First-principles data

| crystal | symmetry | case | method | result | experiment |
|---|---|---|---|---|---|
| Cu<sub>2</sub>CeSiGe | I4mm, #107 | +0.8% biaxial strain parallel to (100) | GGA-PBEsol | maximum local spin moment 0.299 μ_B; E$_{strained}$ − E$_{unstrained}$ 1.751 meV atom⁻¹; average of the two in-plane principal stresses (tension taken as positive) 1.861 GPa | - |
| LiFePO4 | Pnma | - | rSCAN | maximum local spin moment 3.659 μ_B | ordered moment = 3.8 μB (olivine, for Fe, neutron diffraction) |
| GdV$_6$Ge$_4$Si$_2$ | P6/mmm, No. 191 | - | PBE+U | maximum local spin moment 6.900 μ_B | - |
| SrScFeO$_4$ | P2$_1$2$_1$2$_1$, No. 19 | - | PBE+U | maximum local spin moment 4.180 μ_B | - |